compound & space group & case & functional & result \\
\hline
MgHfSb & No. 129 & - & WC & density of states within about 0.2 eV of the Fermi level 0.297 states/eV per atom \\
ReB₂ & No. 166 & - & BEEF-vdW & density of states within about 0.2 eV of the Fermi level 0.300 states/eV per atom \\
WMnNiAl & No. 216 & +3% shear deformation between [001] and [110] & hybrid DFT (HSE06) & density of states within about 0.2 eV of the Fermi level 0.629 states/eV per atom; mean Fermi velocity 4.170 10⁵ m/s; energy relative to the unstrained cell 5.062 meV/atom; shear stress 4.262 GPa \\
MgSn2 & C2/c & on the lattice of MgIn2 & N12 & density of states within about 0.2 eV of the Fermi level 0.449 states/eV per atom \\